Calculated properties

Q: What does binary-encounter-Bethe (BEB) theory on G0W0 levels//ωB97X-D3(BJ) give for gaseous TeCl(NH2) (name: amidochlorotellurium) (remark: not checked against measurements)?
A: The total electron-impact ionization cross section at 70 eV is 11.7 Å², the total electron-impact ionization cross section at 100 eV is 11.0 Å², the total electron-impact ionization cross section at 200 eV is 8.26 Å², the total electron-impact ionization cross section at 500 eV is 4.65 Å² and the total electron-impact ionization cross section at 1000 eV is 2.77 Å².

Q: What does binary-encounter-Bethe (BEB) theory on G0W0 levels//ωB97X-D3(BJ) give for gaseous Se(NH2)(NHtBu) (name: amido(tert-butylamido)selenium) (remark: not checked against measurements)?
A: The total electron-impact ionization cross section at 70 eV is 21.6 Å², the total electron-impact ionization cross section at 100 eV is 20.8 Å², the total electron-impact ionization cross section at 200 eV is 16.2 Å², the total electron-impact ionization cross section at 500 eV is 9.41 Å² and the total electron-impact ionization cross section at 1000 eV is 5.67 Å².

Q: What does binary-encounter-Bethe (BEB) theory on Hartree-Fock orbitals with an ωB97M-V threshold give for gaseous InCp3 (name: tris(cyclopentadienyl)indium) (remark: not checked against measurements)?
A: The total electron-impact ionization cross section at 70 eV is 36.7 Å², the total electron-impact ionization cross section at 100 eV is 35.6 Å², the total electron-impact ionization cross section at 200 eV is 28.3 Å², the total electron-impact ionization cross section at 500 eV is 16.7 Å² and the total electron-impact ionization cross section at 1000 eV is 10.1 Å².

Task: estimate the binary-encounter-Bethe (BEB) theory on G0W0 levels//ωB97X-D3(BJ) result for gaseous GeCl2(NMe2) (name: dichloro(dimethylamido)germanium) (remark: not checked against measurements).
Answer: total electron-impact ionization cross section at 70 eV 18.7 Å², total electron-impact ionization cross section at 100 eV 17.9 Å², total electron-impact ionization cross section at 200 eV 13.8 Å², total electron-impact ionization cross section at 500 eV 7.92 Å² and total electron-impact ionization cross section at 1000 eV 4.75 Å²

Q: What does binary-encounter-Bethe (BEB) theory on G0W0 levels//ωB97X-D3(BJ) give for gaseous Te(OEt)2 (name: diethoxotellurium) (remark: not checked against measurements)?
A: The total electron-impact ionization cross section at 70 eV is 20.5 Å², the total electron-impact ionization cross section at 100 eV is 19.9 Å², the total electron-impact ionization cross section at 200 eV is 15.8 Å², the total electron-impact ionization cross section at 500 eV is 9.24 Å² and the total electron-impact ionization cross section at 1000 eV is 5.59 Å².

Q: What does binary-encounter-Bethe (BEB) theory on G0W0 levels//ωB97X-D3(BJ) give for gaseous VI4 (name: vanadium tetraiodide) (remark: not checked against measurements)?
A: The total electron-impact ionization cross section at 70 eV is 25.1 Å², the total electron-impact ionization cross section at 100 eV is 23.2 Å², the total electron-impact ionization cross section at 200 eV is 17.1 Å², the total electron-impact ionization cross section at 500 eV is 9.52 Å² and the total electron-impact ionization cross section at 1000 eV is 5.65 Å².

Q: What does binary-encounter-Bethe (BEB) theory on G0W0 levels//ωB97X-D3(BJ) give for gaseous Ga(CH2Ph)Cl2 (name: (benzyl)dichlorogallium) (remark: not checked against measurements)?
A: The total electron-impact ionization cross section at 70 eV is 25.8 Å², the total electron-impact ionization cross section at 100 eV is 25.0 Å², the total electron-impact ionization cross section at 200 eV is 19.9 Å², the total electron-impact ionization cross section at 500 eV is 11.8 Å² and the total electron-impact ionization cross section at 1000 eV is 7.23 Å².

Q: What does binary-encounter-Bethe (BEB) theory on G0W0 levels//ωB97X-D3(BJ) give for gaseous TeCl(NHtBu) (name: (tert-butylamido)chlorotellurium) (remark: not checked against measurements)?
A: The total electron-impact ionization cross section at 70 eV is 23.1 Å², the total electron-impact ionization cross section at 100 eV is 22.0 Å², the total electron-impact ionization cross section at 200 eV is 16.9 Å², the total electron-impact ionization cross section at 500 eV is 9.67 Å² and the total electron-impact ionization cross section at 1000 eV is 5.80 Å².

Q: What does binary-encounter-Bethe (BEB) theory on G0W0 levels//ωB97X-D3(BJ) give for gaseous VS2 (name: vanadium disulfide) (remark: not checked against measurements)?
A: The total electron-impact ionization cross section at 70 eV is 12.4 Å², the total electron-impact ionization cross section at 100 eV is 11.7 Å², the total electron-impact ionization cross section at 200 eV is 9.02 Å², the total electron-impact ionization cross section at 500 eV is 5.20 Å² and the total electron-impact ionization cross section at 1000 eV is 3.13 Å².

Q: What does binary-encounter-Bethe (BEB) theory on G0W0 levels//ωB97X-D3(BJ) give for gaseous AlHF (name: fluorohydridoaluminium) (remark: not checked against measurements)?
A: The total electron-impact ionization cross section at 70 eV is 4.61 Å², the total electron-impact ionization cross section at 100 eV is 4.47 Å², the total electron-impact ionization cross section at 200 eV is 3.59 Å², the total electron-impact ionization cross section at 500 eV is 2.15 Å² and the total electron-impact ionization cross section at 1000 eV is 1.32 Å².

Q: What does binary-encounter-Bethe (BEB) theory on Hartree-Fock orbitals with an ωB97M-V threshold give for gaseous LaCl2(NHtBu) (name: (tert-butylamido)dichlorolanthanum) (remark: not checked against measurements)?
A: The total electron-impact ionization cross section at 70 eV is 23.9 Å², the total electron-impact ionization cross section at 100 eV is 23.1 Å², the total electron-impact ionization cross section at 200 eV is 18.2 Å², the total electron-impact ionization cross section at 500 eV is 10.6 Å² and the total electron-impact ionization cross section at 1000 eV is 6.36 Å².

Q: What does binary-encounter-Bethe (BEB) theory on G0W0 levels//ωB97X-D3(BJ) give for gaseous MoCl2Br2 (name: dibromodichloromolybdenum) (remark: not checked against measurements)?
A: The total electron-impact ionization cross section at 70 eV is 20.0 Å², the total electron-impact ionization cross section at 100 eV is 19.0 Å², the total electron-impact ionization cross section at 200 eV is 14.6 Å², the total electron-impact ionization cross section at 500 eV is 8.30 Å² and the total electron-impact ionization cross section at 1000 eV is 4.97 Å².

Task: estimate the binary-encounter-Bethe (BEB) theory on G0W0 levels//ωB97X-D3(BJ) result for gaseous BEt (name: ethylboron) (remark: not checked against measurements).
Answer: total electron-impact ionization cross section at 70 eV 8.15 Å², total electron-impact ionization cross section at 100 eV 7.80 Å², total electron-impact ionization cross section at 200 eV 6.03 Å², total electron-impact ionization cross section at 500 eV 3.46 Å² and total electron-impact ionization cross section at 1000 eV 2.08 Å²

Q: What does binary-encounter-Bethe (BEB) theory on G0W0 levels//ωB97X-D3(BJ) give for gaseous CoOI2 (name: diiodooxocobalt) (remark: not checked against measurements; a ground state's spin is unsure)?
A: The total electron-impact ionization cross section at 70 eV is 14.6 Å², the total electron-impact ionization cross section at 100 eV is 14.2 Å², the total electron-impact ionization cross section at 200 eV is 11.4 Å², the total electron-impact ionization cross section at 500 eV is 6.93 Å² and the total electron-impact ionization cross section at 1000 eV is 4.28 Å².

Q: What does binary-encounter-Bethe (BEB) theory on G0W0 levels//ωB97X-D3(BJ) give for gaseous Te(NMe2)(OH) (name: (dimethylamido)(hydroxo)tellurium) (remark: not checked against measurements)?
A: The total electron-impact ionization cross section at 70 eV is 15.8 Å², the total electron-impact ionization cross section at 100 eV is 15.2 Å², the total electron-impact ionization cross section at 200 eV is 11.9 Å², the total electron-impact ionization cross section at 500 eV is 6.91 Å² and the total electron-impact ionization cross section at 1000 eV is 4.17 Å².

Q: What does binary-encounter-Bethe (BEB) theory on G0W0 levels//ωB97X-D3(BJ) give for gaseous Ti(NHMe)4 (name: tetrakis(methylamido)titanium) (remark: not checked against measurements)?
A: The total electron-impact ionization cross section at 70 eV is 28.5 Å², the total electron-impact ionization cross section at 100 eV is 27.7 Å², the total electron-impact ionization cross section at 200 eV is 22.0 Å², the total electron-impact ionization cross section at 500 eV is 12.9 Å² and the total electron-impact ionization cross section at 1000 eV is 7.84 Å².